{"formula": "GeP7", "sg": "P21/c", "xc": "r²SCAN+SOC", "VB spin splitting [meV]": 0.00, "valence-band linear Rashba/Dresselhaus spin-splitting coefficient [eV Å]": 0.00, "spin splitting Δ_CB [meV]": 0.00, "coefficient α of the linear-in-k spin splitting in the conduction band [eV Å]": 0.00}
{"formula": "Li2ZnSiSe4", "sg": "Pc", "xc": "r²SCAN+SOC", "VB spin splitting [meV]": 0.00, "valence-band linear Rashba/Dresselhaus spin-splitting coefficient [eV Å]": 0.09, "spin splitting Δ_CB [meV]": 10}
{"formula": "Cs3BeCl5", "sg": "I4/mcm", "xc": "r²SCAN+SOC", "VB spin splitting [meV]": 0.00, "valence-band linear Rashba/Dresselhaus spin-splitting coefficient [eV Å]": 0.00, "spin splitting Δ_CB [meV]": 0.00, "coefficient α of the linear-in-k spin splitting in the conduction band [eV Å]": 0.00}
{"formula": "HfSnBr6", "sg": "P-31c", "xc": "r²SCAN+SOC", "VB spin splitting [meV]": 0.00, "valence-band linear Rashba/Dresselhaus spin-splitting coefficient [eV Å]": 0.00, "spin splitting Δ_CB [meV]": 0.00, "coefficient α of the linear-in-k spin splitting in the conduction band [eV Å]": 0.00}